Calculated properties

We ran r²SCAN+rVV10 on the (223̄) face of ordered Mg₀.₆Hg₀.₄Se (C2) and found that its E_vac − E_CBM (semilocal DFT) is 4.65 eV and its semilocal IP is 6.17 eV.
We ran r2SCAN on PbCu₂SiS₄ (P3₂21) and found that its electronic contribution to the dielectric constant from r2SCAN is 8.06.
When the (101) surface of TmPdGa5 (P4/mmm) is calculated with r2SCAN, the surface energy σ is 1.08 J/m².
When ordered Hf₀.₇₅Zr₀.₂₅O₂ (I4̄2m) is calculated with HSEsol, the computed lowest direct bandgap is 6.05 eV, the crystallographic density Dx is 9.67 g/cm³ and the formation energy ΔEcp relative to the most competing phases is 37 meV/atom.
When Cl_S in Ca₃MgS₄ (P4/mmm) is calculated with a hydrogen-like model (on r²SCAN+rVV10's band mass) (remark: a hydrogen-like estimate), the min(ET − EV, EC − ET) for the deepest defect level in HSE06 is 0.01 eV and the dopant donor level below the CBM (HSE06) is 0.01 eV.
We ran r2SCAN on the (101̄3) face of Ni₁₅Si₂₄Bi (P3m1) (treated as non-magnetic) and found that its surface energy σ is 1.23 J/m².
When CaNiSi₂ (Cmcm) is calculated with r2SCAN, the formation enthalpy is -0.61 eV per atom.
When Mn7GaN2 (Fm-3m) is calculated with r2SCAN, the atomic volume is 12.3 Å³/atom.
When the (010) face of orthorhombic BaZn₂As₂ is calculated with r²SCAN+rVV10, the ionization energy is 3.76 eV.
When the (110) face of LiMgSbO₄ (Imma) is calculated with r2SCAN, the ionization energy is 6.62 eV.
When Zr₃TaN₂ (P2₁/m) is calculated with r2SCAN, the G-modulus is 107 GPa and the Young modulus is 273 GPa.
When the (0001) surface of Hf3Co8Ga (R-3m) is calculated with PET-MAD, the MLIP molecular adsorption energy of H₂O (MLIP-relaxed structures) is -1.25 eV.
We ran r2SCAN on TaVGeC (P6₃mc) and found that its formation enthalpy is -0.52 eV per atom.
When the (112̄0) face of ordered CdTe₀.₂Se₀.₈ (P3m1) is calculated with r²SCAN+rVV10, the ionization energy is 5.74 eV.
We ran HSEsol on Ca5Pb2HgBr16 (Cm) and found that its computed lowest direct bandgap is 3.23 eV, its crystallographic density Dx is 4.19 g/cm³ and its formation energy ΔEcp relative to the most competing phases is 18 meV/atom.
When spinel Y₂CdS₄ (Fd3̄m) is calculated with HSE06, the computed lowest direct bandgap is 2.10 eV and the computed SOC-corrected band gap is 2.06 eV.
We ran the study of adsorption in BEEF-vdW (on RPBE's structures) on the (011) face of NiPdSi₂ (P2₁/m) and found that its standard deviation of the hydrogen adsorption energy over the BEEF-vdW ensemble is 0.09 eV, its BEEF-vdW ensemble standard deviation of the CO adsorption energy is 0.11 eV and its standard deviation of E_ads(H) − E_ads(CO) over the BEEF-vdW ensemble is 0.10 eV.
We ran r²SCAN+rVV10 on AgHgSe (C2/m) and found that its atomic volume is 24.5 Å³/atom.
We ran r2SCAN on Nd₃Ru₂B₂N₃ (I4/mmm) and found that its G-modulus is 83 GPa and its Young modulus is 217 GPa.
We ran r2SCAN on ScMnGe₂ (Pbam) and found that its atomic volume is 16.7 Å³/atom.
We ran r²SCAN+rVV10 on Sc6Ru7Ga16 (Fm-3m) and found that its formation enthalpy is -0.56 eV per atom.
When the (001) surface of Cu2MgSnSe4 (I-42m) is calculated with RPBE (remark: relaxed again to a volume 9% larger than its try's), the RPBE ΔE_ads(*H) is 0.93 eV.
When Tl2ZnSnTe4 (I-42m) is calculated with r²SCAN+rVV10, the atomic volume is 31.6 Å³/atom.
When the (310) face of Mo₈ClF₄₇ (I4mm) is calculated with r²SCAN+rVV10 (remark: perhaps lowered by a distortion), the surface energy σ is 0.03 J/m².
We ran r2SCAN on NaZnGe (Imm2) and found that its crystallographic density Dx is 4.61 g/cm³, its formation energy ΔEcp relative to the most competing phases is 21 meV/atom, its E_coh is 2.29 eV per atom and its DOS(EF) is 0.26 per eV per atom.
When the (001) face of inverse trirutile Cr₂WO₆ (P4₂/mnm) (on: cation) is calculated with r2SCAN, the adsorption energy for H₂O bound to a cationic metal or metalloid centre is -1.42 eV, the adsorption energy for NH₃ bound to a cationic metal or metalloid centre is -1.41 eV and the ΔΔE_ads(H₂O − NH₃) at a metal/metalloid ion site is -0.01 eV.
When aluminium arsenite (R3̄) is calculated with r²SCAN+D4, the computed VBM–CBM gap is 4.30 eV.
When the (101) surface of BaS3 (P-421m) is calculated with the study of adsorption in HSE06+D4 (starting from r²SCAN's structures), the E_ads(H) from HSE06+D4 is 0.45 eV.
We ran r2SCAN on SrMg₂Au (Cmcm) and found that its atomic volume is 26.2 Å³/atom.
When La₃Cu₂ (R3̄) is calculated with r2SCAN, the atomic volume is 27.4 Å³/atom.
When PtAs (P3̄m1) is calculated with r2SCAN, the G-modulus is 33 GPa and the Young modulus is 92 GPa.
When NaSb₄Te₇ (P3̄m1) is calculated with r²SCAN+rVV10, the atomic volume is 32.1 Å³/atom.